Simulation summary

ωB97X-D3(BJ) gives gaseous PCl2(hmds)⁻ (doublet, anion of: (bis(trimethylsilyl)amino)dichlorophosphine) a Hirshfeld charge on P of 0.18 e, a charge on each chlorine atom by Hirshfeld partitioning of -0.41 e, a stockholder charge on the hexamethyldisilazide ligand of -0.36 e, a Hirshfeld ρ<sub>s</sub>(P) of 0.73, a Hirshfeld N<sub>α</sub> − N<sub>β</sub> for each Cl atom of 0.04 and a Hirshfeld spin population on the bis(trimethylsilyl)amido ligand of 0.18.